Calculated properties

Task: estimate the MACE-MPA-0 (machine-learned potential) result for As substituting for Ge (site 2 of 7) in SnGe11 [R3] (1 in 44).
Answer: substitution energy 0.1 eV

Task: estimate the r2SCAN meta-GGA result for chlorine on the tellurium site in cinnabar CdTe [P3_121] (1/12 substitution) (remark: doubtful).
Answer: substitution energy 0.1 eV

Q: What does r2SCAN+D3(BJ)-ATM give for phosphorus on the oxygen site in Ba2PtInO6 [Fm-3m] (1/24 substitution)?
A: The substitution energy is 5.1 eV.

Task: estimate the PET-OMat-S (machine-learned potential) result for bismuth on the selenium site (site 2 of 2) in Cu2Al2Se3Te [C2] (1/12 substitution).
Answer: substitution energy 2.3 eV